Computed values

Formula, System, Functional, Remark, Mean initial-state O 1s core-level shift (CLS) in binding energy vs. the same atoms without the defect [eV]
amorphous Ga-Zn mixed oxide with a molar Ga-to-Zn ratio of 1:1, "12 O atoms (those within 4 Å of the defect) at an O vacancy holding one H (charge +1; as H on metal; the missing O was bonded to 3 Ga; nearest metals Ga at 1.9 Å, Ga at 2.4 Å, Ga at 2.8 Å, Zn at 2.9 Å and Zn at 3.4 Å)", DFT (r2SCAN), "not checked against measurements; a learned potential made the glass; without the cell's charged background, about 0.2 eV higher per unit of positive charge", 0.02
"amorphous multicomponent oxide with In, Ga and Zn cations in a mole ratio of 5:1:3", "11 O atoms (those within 4 Å of the defect) at an O vacancy (charge +2; the missing O was bonded to 3 In and 1 Zn; nearest metals Zn at 2.2 Å, In at 2.4 Å, In at 2.5 Å, In at 2.6 Å and In at 3.0 Å)", DFT (r2SCAN), "not checked against measurements; a learned potential made the glass; without the cell's charged background, about 0.2 eV higher per unit of positive charge", 0.18
amorphous In-Ga-Zn oxide (In:Ga:Zn = 3:2:1), "11 O atoms (those within 4 Å of the defect) at an O vacancy holding one H (charge -1; as H on metal; the missing O was bonded to 2 In and 1 Ga; nearest metals Ga at 1.9 Å, In at 2.3 Å, In at 2.3 Å, In at 3.3 Å and In at 3.5 Å)", DFT (r2SCAN), "not checked against measurements; a learned potential made the glass; it may ionize in a larger cell; metals trap two of the electrons, and in HSE06 such forms are almost never as stable as charge +1; without the cell's charged background, about 0.2 eV higher per unit of positive charge", 0.02
amorphous In-Ga mixed oxide with a molar In-to-Ga ratio of 1:5, "13 O atoms (those within 4 Å of the defect) at an O vacancy (charge 0; the missing O was bonded to 3 Ga; nearest metals Ga at 1.5 Å, Ga at 2.0 Å, Ga at 2.1 Å, In at 3.5 Å and Ga at 3.7 Å)", DFT (r2SCAN), not checked against measurements; a learned potential made the glass, 0.02
amorphous In-Zn mixed oxide with a molar In-to-Zn ratio of 1:1, "13 O atoms (those within 4 Å of the defect) at an O vacancy holding one H (charge -1; as H on metal; the missing O was bonded to 3 In; nearest metals In at 2.1 Å, In at 2.2 Å, In at 2.3 Å, Zn at 3.1 Å and Zn at 3.2 Å)", DFT (r2SCAN), "not checked against measurements; a learned potential made the glass; it may ionize in a larger cell; metals trap two of the electrons, and in HSE06 such forms are almost never as stable as charge +1; without the cell's charged background, about 0.2 eV higher per unit of positive charge", -0.11
"amorphous multicomponent oxide with In, Ga and Zn cations in a mole ratio of 1:2:1", "12 O atoms (those within 4 Å of the defect) at an O vacancy (charge 0; the missing O was bonded to 2 Ga and 1 Zn; nearest metals Ga at 1.6 Å, Ga at 1.9 Å, Zn at 2.6 Å, Ga at 3.0 Å and Ga at 3.1 Å)", DFT (r2SCAN), not checked against measurements; a learned potential made the glass, 0.03
"InGaZnO4 (amorphous, low density, 5.53 g/cm³)", "12 O atoms (those within 4 Å of the defect) at interstitial H (charge -1; as H on metal; nearest metals Ga at 1.5 Å, Ga at 2.7 Å, Ga at 2.8 Å, Ga at 3.2 Å and Zn at 3.3 Å)", DFT (r2SCAN), "not checked against measurements; a learned potential made the glass; usually not the lowest form at this charge; includes a lasting rearrangement of the glass; without the cell's charged background, about 0.2 eV higher per unit of positive charge", -0.27
amorphous Ga-Zn oxide (Ga:Zn = 2:1), "16 O atoms (those within 4 Å of the defect) at an O vacancy with one H 2.0 Å away (charge -1; as H on metal; the missing O was bonded to 2 Ga and 2 Zn; the metals nearest to the vacant site are Ga at 1.5 Å, Zn at 1.6 Å, Ga at 2.0 Å, Zn at 2.7 Å and Zn at 2.8 Å)", DFT (r2SCAN), "not checked against measurements; a learned potential made the glass; metals trap two of the electrons; without the cell's charged background, about 0.2 eV higher per unit of positive charge", -0.06
amorphous Ga-Zn mixed oxide with a molar Ga-to-Zn ratio of 5:1, "12 O atoms (those within 4 Å of the defect) at an O vacancy (charge +2; the missing O was bonded to 3 Ga; nearest metals Ga at 2.0 Å, Ga at 2.1 Å, Ga at 2.7 Å, Ga at 2.9 Å and Ga at 3.3 Å)", DFT (r2SCAN), "not checked against measurements; a learned potential made the glass; includes a lasting rearrangement of the glass; without the cell's charged background, about 0.2 eV higher per unit of positive charge", 0.09
"amorphous multicomponent oxide with In, Ga and Zn cations in a mole ratio of 2:3:1", "12 non-hydroxyl O atoms (those within 4 Å of the defect) at interstitial H (charge +1; as a hydroxyl; nearest metals Ga at 2.5 Å, In at 2.6 Å, Ga at 2.7 Å, In at 2.9 Å and Ga at 2.9 Å)", DFT (r2SCAN), "not checked against measurements; a learned potential made the glass; without the cell's charged background, about 0.2 eV higher per unit of positive charge", 0.05
amorphous In-Zn mixed oxide with a molar In-to-Zn ratio of 1:3, "18 O atoms (those within 4 Å of the defect) at an O vacancy with one H 3.4 Å away (charge -1; as H on metal; the missing O was bonded to 4 Zn; the metals nearest to the vacant site are In at 1.8 Å, Zn at 1.9 Å, Zn at 1.9 Å, Zn at 2.7 Å and Zn at 3.1 Å)", DFT (r2SCAN), "not checked against measurements; a learned potential made the glass; it may ionize in a larger cell; metals trap two of the electrons, and in HSE06 such forms are almost never as stable as charge +1; without the cell's charged background, about 0.2 eV higher per unit of positive charge", -0.13
amorphous In-Ga-Zn oxide (In:Ga:Zn = 2:1:3), "12 O atoms (those within 4 Å of the defect) at an O vacancy (charge 0; the missing O was bonded to 1 Ga and 3 Zn; nearest metals Ga at 1.6 Å, Zn at 1.7 Å, Zn at 1.9 Å, Zn at 2.4 Å and Zn at 3.4 Å)", DFT (r2SCAN), not checked against measurements; a learned potential made the glass, 0.00
amorphous In-Ga-Zn oxide (In:Ga:Zn = 2:1:1), "17 O atoms (those within 4 Å of the defect) at an O vacancy with one H 2.3 Å away (charge -1; as H on metal; the missing O was bonded to 1 In and 2 Ga; the metals nearest to the vacant site are Ga at 1.7 Å, In at 1.7 Å, Ga at 2.2 Å, Zn at 3.2 Å and In at 3.2 Å)", DFT (r2SCAN), "not checked against measurements; a learned potential made the glass; it may ionize in a larger cell; metals trap two of the electrons, and in HSE06 such forms are almost never as stable as charge +1; without the cell's charged background, about 0.2 eV higher per unit of positive charge", -0.01
"amorphous multicomponent oxide with In, Ga and Zn cations in a mole ratio of 1:1:2", "11 O atoms (those within 4 Å of the defect) at an O vacancy holding one H (charge +1; as H on metal; the missing O was bonded to 2 In and 2 Zn; nearest metals Zn at 1.7 Å, In at 2.2 Å, In at 2.5 Å, Zn at 2.7 Å and Ga at 3.2 Å)", DFT (r2SCAN), "not checked against measurements; a learned potential made the glass; without the cell's charged background, about 0.2 eV higher per unit of positive charge", 0.15
amorphous In-Zn oxide (In:Zn = 1:5), "14 non-hydroxyl O atoms (those within 4 Å of the defect) at interstitial H (charge +1; as a hydroxyl; nearest metals Zn at 2.3 Å, Zn at 2.4 Å, In at 2.5 Å, In at 2.7 Å and Zn at 2.9 Å)", DFT (r2SCAN), "not checked against measurements; a learned potential made the glass; without the cell's charged background, about 0.2 eV higher per unit of positive charge", 0.07
"amorphous multicomponent oxide with In, Ga and Zn cations in a mole ratio of 10:1:1", "13 O atoms (those within 4 Å of the defect) at an O vacancy (charge +2; the missing O was bonded to 2 In and 1 Ga; nearest metals Ga at 2.1 Å, In at 2.4 Å, In at 2.4 Å, Zn at 2.9 Å and In at 3.5 Å)", DFT (r2SCAN), "not checked against measurements; a learned potential made the glass; without the cell's charged background, about 0.2 eV higher per unit of positive charge", 0.08